Calculated properties

Y3AlO6 in Cmc21, No. 36, nitrogen substitutional on oxygen, 4a site at (0, 0.45, 0.71) by r²SCAN with HSE06 band edges => unpaired electrons (charge +2) 1, unpaired electrons (charge +1) 0.00, unpaired electrons (charge 0) 1, unpaired electrons (charge -1) 0.00